{"compound": "YSr2SbO6", "space_group": "Fm-3m", "method": "WC", "hole conductivity effective mass (directional harmonic mean) [m_0]": 1.273}